SOGGA11 run on MnSbS2Cl (Pnma), P substituting for S (5-fold site), 1 in 16 (remark: not the ground state) finished: net spin magnetic moment per cell = 39 μB, largest single-site spin moment (m_max) = 4.405 μB
HSE06+D3(BJ) run on TaWV2Se8 (Imm2, No. 44), Sc-on-vanadium substitution (Sc_V), 1/4 substitution finished: net spin magnetic moment per cell = 3.739 μB, largest single-site spin moment (m_max) = 1.228 μB
mBEEF run on ScRhZn4 (F-43m, No. 216), Ti-on-Sc substitution (Ti_Sc), 1/4 substitution finished: net spin magnetic moment per cell = 1 μB, largest single-site spin moment (m_max) = 1.065 μB
SCAN+rVV10 run on Sr2CoReO6 (P21/c, No. 14), neutral vacant Re site (Va_Re), 40-atom supercell (remark: not the ground state) finished: net spin magnetic moment per cell = 14.99 μB, largest single-site spin moment (m_max) = 2.958 μB
LAK run on Bi2Sb2Se3Te3, neutral Sb-on-Te antisite defect (Sb_Te) (6-fold site) in a sheet, 20-atom supercell finished: net spin magnetic moment per cell = 1 μB, largest single-site spin moment (m_max) = 0.160 μB
HISS run on Co3CuS8 (R-3, No. 148), Sn-on-Co substitution (Sn_Co), 1/6 substitution finished: net spin magnetic moment per cell = 5 μB, largest single-site spin moment (m_max) = 1.702 μB
SOGGA run on Na2PbMnCl6 (R3, No. 146), Cr-on-Mn substitution (Cr_Mn), 1/4 substitution finished: net spin magnetic moment per cell = 19 μB, largest single-site spin moment (m_max) = 4.397 μB
mBEEF run on CdAl2SnO6 (R3, No. 146), neutral Cd-on-Al antisite defect (Cd_Al) (site 1 of 2), 40-atom supercell finished: net spin magnetic moment per cell = 1 μB, largest single-site spin moment (m_max) = 0.122 μB
r2SCAN+rVV10 run on BaAl4S7 (Pmn21), P substituting for S (site 3 of 4), 1 in 14 finished: net spin magnetic moment per cell = 1 μB, largest single-site spin moment (m_max) = 0.424 μB
HSE06 run on V3CrSe8 (R-3m, No. 166), Sb-on-Se substitution (Sb_Se) (next to 1 Cr and 2 V), 1/16 substitution (remark: doubtful) finished: net spin magnetic moment per cell = 11.47 μB
LDA run on Zn7S5Te2 (Cm, No. 8), neutral vacant Zn site (Va_Zn) (site 3 of 7), 28-atom supercell (remark: doubtful: the moment doesn't fit the electron count, so bands are partly filled on this k-mesh) finished: net spin magnetic moment per cell = 0.610 μB, largest single-site spin moment (m_max) = 0.100 μB
OFR2 run on LiZn2AlO4 (I-42m, No. 121), neutral vacant Zn site (Va_Zn), 40-atom supercell finished: net spin magnetic moment per cell = 2 μB, largest single-site spin moment (m_max) = 0.287 μB